DFT results

Q: What does RPBE on rescaled rev-vdW-DF2 geometries give for a layer of atomic H on the ferromagnetic Co(0001) surface (10.5 H/nm²) (remark: the same calculation in rev-vdW-DF2 missed its lab check on pure metals)?
A: The mean E_ads(H) per atom, ref. ½ H2(g), exothermic < 0 is -0.36 eV.